Formula & System & Theory & Remark & Result \\
\hline
unsupported (011) nanosheet comprising 8 cationic layers of orthorhombic Pca21-ZrO$_{2}$ & polar c axis, 2 O replaced with F (2 F per O) on each face of a 38 Å² surface cell & one-shot HSE06 on r²SCAN+rVV10 orbitals and geometries & not checked against measurements; includes the effect of the field from its faces' net charge; it may have no barrier to the lower form; rough, as the bare film leaves this phase; only metastable & oxygen-to-fluorine substitution energy of the bare film per O replaced by 2 F (reactant HF, byproduct H$_{2}$O, negative if favorable) -1.821 eV \\
slab model of the tetragonal HfO$_{2}$ (110) surface (P42/nmc, free-standing, 6 cation layers) & hkl in the 3.6 × 3.6 × 5.2 Å cell setting, O → 2 Cl substitution at a coverage of 1 per 26 Å² on each surface & LDA on r²SCAN+rVV10 geometries & not checked against measurements; the film left that phase as it relaxed, and what it became depends on the search; the bare film was held to its symmetry & oxygen-to-chlorine substitution energy of the bare film per O replaced by 2 Cl (reactant HCl, byproduct H$_{2}$O, negative if favorable) -2.415 eV \\
unsupported (011) nanosheet comprising 8 cationic layers of orthorhombic Pca21-Hf$_{0.5}$Zr$_{0.5}$O$_{2}$ & [001] polar axis, Hf and Zr on alternating atomic planes, coverage per 37 Å² of 1 OH⁻ (positive face) and 1 H⁺ (negative face) & r²SCAN on r²SCAN+rVV10 geometries & not checked against measurements; rough, as the bare film leaves this phase & energy of reaction of the pristine film with H$_{2}$O, per charge pair formed on its faces (negative if exothermic) -1.056 eV \\